First-principles data

| compound | symmetry | case | method | median mean free path of heat carriers [nm] | v<sub>median</sub> of heat-carrying phonons [km/s] | median lifetime of heat-carrying phonons [ps] |
|---|---|---|---|---|---|---|
| hexagonal Al<sub>3</sub>BC<sub>3</sub> | #185 | at T = 600 K | r²SCAN | 110 | 5.6 | 19 |
| trigonal InGeSe<sub>3</sub> | #162 | at T = 300 K | r²SCAN+rVV10 | 52 | 2.3 | 18 |